DFT results

Compound	Symmetry	Case	Theory	Remark	log10 of the iodine solubility (atoms per host atom) at 100 °C	log10 of the iodine solubility (atoms per host atom) at 400 °C	log10 of the iodine solubility (atoms per host atom) at 800 °C
nickel monoaluminide (NiAl)	Pm-3m	I in an interstitial position, I on the Al site with the host atom pushed off it, p(HI) = p(H<sub>2</sub>) = 1 bar, assuming no compound formation	RPBE on rescaled r²SCAN geometries	not checked against measurements; the lowest interstitial has a host atom off its site, which may take a high barrier to reach; the small cell strains the interstitial, raising its energy	-128.0	-72.6	-46.8